| formula | space group | functional | result | lab value |
|---|---|---|---|---|
| BeCdSi2P4 | I-4 | PET-MAD-S 1.6 (machine-learned potential) | shear modulus (Hill average) 50.07 GPa; Young's modulus (Hill average) 125.6 GPa; elastic constant C11 132.0 GPa; elastic constant C12 60.41 GPa; elastic constant C13 62.97 GPa; elastic constant C33 130.6 GPa | - |
| Ti₂Mo₃WC₃ | P3m1 | PET-OMAD-S (machine-learned potential) | shear modulus (Hill average) 81.30 GPa; Young's modulus (Hill average) 218.3 GPa; elastic constant C11 403.6 GPa; elastic constant C12 131.2 GPa; elastic constant C13 151.0 GPa; elastic constant C33 409.6 GPa | - |
| HfIn₃N₄ | Pm-3m | PET-OMAD-S (machine-learned potential) | shear modulus (Hill average) 93.46 GPa; Young's modulus (Hill average) 239.8 GPa; highest zone-centre vibration of the computed cell 476.1 cm⁻¹; energy of mixing from HfN and InN in the Fm-3m structure 97.36 meV/atom; Poisson's ratio (Hill average) 0.283; longitudinal speed of sound in a polycrystal 5.664 km/s | - |
| Ba₄H₄At₃Cl | I4mm | PET-MAD-S 1.6 (machine-learned potential) | shear modulus (Hill average) 11.47 GPa; Young's modulus (Hill average) 28.39 GPa; highest zone-centre vibration of the computed cell 934.1 cm⁻¹; energy of mixing from BaHAt and BaHCl in the P4/nmm structure 24.28 meV/atom; Poisson's ratio (Hill average) 0.238; longitudinal speed of sound in a polycrystal 2.458 km/s | - |
| Ni₉FeSn₂ | Immm | PET-OMat-S (machine-learned potential) | shear modulus (Hill average) 63.33 GPa; Young's modulus (Hill average) 168.8 GPa; highest zone-centre vibration of the computed cell 261.0 cm⁻¹; energy of mixing from Ni3Sn and Ni3Fe in the I4/mmm structure 21.81 meV/atom; Poisson's ratio (Hill average) 0.332; longitudinal speed of sound in a polycrystal 5.224 km/s | - |
| Ga4NP2Sb | P3m1 | MACE-MPA-0 (machine-learned potential) | shear modulus (Hill average) 22.29 GPa; Young's modulus (Hill average) 59.52 GPa; elastic constant C11 75.59 GPa; elastic constant C12 42.49 GPa; elastic constant C13 48.11 GPa; elastic constant C33 133.9 GPa | - |
| Pb₅ZnS₅Te | Cm | PET-OMat-S (machine-learned potential) | shear modulus (Hill average) 12.63 GPa; Young's modulus (Hill average) 32.88 GPa; Poisson's ratio (Hill average) 0.302; longitudinal speed of sound in a polycrystal 2.576 km/s; transverse speed of sound in a polycrystal 1.373 km/s; elastic Debye temperature 149.2 K | - |
| Mg3Zn3S2TeSe3 | Cm | PET-MAD-S 1.6 (machine-learned potential) | shear modulus (Hill average) 22.69 GPa; Young's modulus (Hill average) 59.67 GPa; highest zone-centre vibration of the computed cell 358.8 cm⁻¹; energy of mixing from Mg3Zn3S2Te4 and Mg3Zn3S2Se4 in the Cm structure 1.934 meV/atom; Poisson's ratio (Hill average) 0.315; longitudinal speed of sound in a polycrystal 4.594 km/s | - |
| Ga₃SbS₃ | Cm | PBEsol | shear modulus (Hill average) 17.83 GPa; Young's modulus (Hill average) 45.29 GPa; Poisson's ratio (Hill average) 0.270; longitudinal speed of sound in a polycrystal 3.722 km/s; transverse speed of sound in a polycrystal 2.089 km/s; elastic Debye temperature 237.3 K | - |
| MgCd₃Te₄ | I-42m | r2SCAN | shear modulus (Hill average) 13.93 GPa; Young's modulus (Hill average) 37.44 GPa; elastic constant C11 51.10 GPa; elastic constant C12 34.37 GPa; elastic constant C13 34.30 GPa | - |
| Cd2Hg2ZnSe5 | Imm2 | PET-OMat-S (machine-learned potential) | shear modulus (Hill average) 16.58 GPa; Young's modulus (Hill average) 44.26 GPa; Poisson's ratio (Hill average) 0.335; longitudinal speed of sound in a polycrystal 3.273 km/s; transverse speed of sound in a polycrystal 1.630 km/s; elastic Debye temperature 177.4 K | - |
| YScIn₂N₄ | C2/m | PBEsol | shear modulus (Hill average) 96.06 GPa; Young's modulus (Hill average) 244.9 GPa; Poisson's ratio (Hill average) 0.275; longitudinal speed of sound in a polycrystal 6.698 km/s; transverse speed of sound in a polycrystal 3.733 km/s | - |
| NiAl₅ | I4/mcm | SevenNet-l3i5 (machine-learned potential) | shear modulus (Hill average) 30.18 GPa; Young's modulus (Hill average) 82.12 GPa; elastic constant C11 138.1 GPa; elastic constant C12 75.74 GPa; elastic constant C13 69.64 GPa; elastic constant C33 180.5 GPa | - |
| Sc2GaAl3 | R-3m | PET-MAD-S 1.6 (machine-learned potential) | shear modulus (Hill average) 73.29 GPa; Young's modulus (Hill average) 176.2 GPa; elastic constant C11 196.7 GPa; elastic constant C12 50.30 GPa; elastic constant C13 51.76 GPa; elastic constant C33 184.8 GPa | - |
| Na₄BaBi₂ | R-3m | vdW-DF-cx | shear modulus (Hill average) 13.96 GPa; Young's modulus (Hill average) 34.26 GPa; elastic constant C11 47.19 GPa; elastic constant C12 11.45 GPa; elastic constant C13 11.08 GPa; elastic constant C33 30.69 GPa | - |
| K₃Lu₃SeS₅ | P31m | CAM-B3LYP | shear modulus (Hill average) 28.16 GPa; Young's modulus (Hill average) 70.11 GPa; highest zone-centre vibration of the computed cell 277.5 cm⁻¹; energy of mixing from KLuSe2 and KLuS2 in the P-3m1 structure 3.319 meV/atom; Poisson's ratio (Hill average) 0.245; longitudinal speed of sound in a polycrystal 4.222 km/s | - |
| AlInS₂Se | Cc | PET-OMat-S (machine-learned potential) | shear modulus (Hill average) 15.08 GPa; Young's modulus (Hill average) 37.63 GPa; highest zone-centre vibration of the computed cell 440.1 cm⁻¹; energy of mixing from In2S2Se and Al2S2Se in the I41md structure -6.277 meV/atom; Poisson's ratio (Hill average) 0.247; longitudinal speed of sound in a polycrystal 3.688 km/s | - |
| rock-salt YP | Fm-3m | PBEsol | shear modulus (Hill average) 62.63 GPa; Young's modulus (Hill average) 152.9 GPa; elastic constant C11 220.3 GPa; elastic constant C12 26.96 GPa; elastic constant C44 46.51 GPa; highest zone-centre vibration of the computed cell 288.4 cm⁻¹ | - |
| SrTiN2 | R-3m | PET-MAD-S 1.6 (machine-learned potential) | shear modulus (Hill average) 123.7 GPa; Young's modulus (Hill average) 298.8 GPa; elastic constant C11 314.2 GPa; elastic constant C12 102.7 GPa; elastic constant C13 69.86 GPa; elastic constant C33 426.4 GPa | - |
| Ge-III | - | r2SCAN | shear modulus (Hill average) 55.32 GPa; Young's modulus (Hill average) 130.8 GPa; energy relative to the diamond structure 171.5 meV/atom; Poisson's ratio (Hill average) 0.182; Vickers hardness (empirical estimate) 8.353 GPa | Ge (Fd-3m): shear modulus = 53.82 GPa (298 K, quasi-isotropic), Young's modulus = 138 GPa, Poisson's ratio = 0.278 (close to -s12/s11, cube-axis value); Ge (diamond, Fd-3m): Vickers hardness = 7.65 GPa |
| Cd₂ZnF₆ | P-3m1 | PET-MAD-S 1.6 (machine-learned potential) | shear modulus (Hill average) 26.89 GPa; Young's modulus (Hill average) 74.93 GPa; elastic constant C11 137.1 GPa; elastic constant C12 97.95 GPa; elastic constant C13 101.0 GPa; elastic constant C33 201.6 GPa | - |
| Ba₃HfZr₂O₉ | P-3m1 | MACE-MPA-0 (machine-learned potential) | shear modulus (Hill average) 89.07 GPa; Young's modulus (Hill average) 223.7 GPa; elastic constant C11 267.8 GPa; elastic constant C12 91.22 GPa; elastic constant C13 98.92 GPa; elastic constant C33 259.7 GPa | - |
| La2TaNbO8 | Cm | SevenNet-0 (machine-learned potential) | shear modulus (Hill average) 54.66 GPa; Young's modulus (Hill average) 141.0 GPa; highest zone-centre vibration of the computed cell 783.2 cm⁻¹; energy of mixing from LaTaO4 and LaNbO4 in the Cmc21 structure 0.652 meV/atom; Poisson's ratio (Hill average) 0.290; longitudinal speed of sound in a polycrystal 5.268 km/s | - |
| zinc-blende GeC | F-43m | PET-OMAD-S (machine-learned potential) | shear modulus (Hill average) 141.3 GPa; Young's modulus (Hill average) 335.0 GPa; elastic constant C11 310.6 GPa; elastic constant C12 111.1 GPa; elastic constant C44 178.3 GPa; highest zone-centre vibration of the computed cell 744.6 cm⁻¹ | - |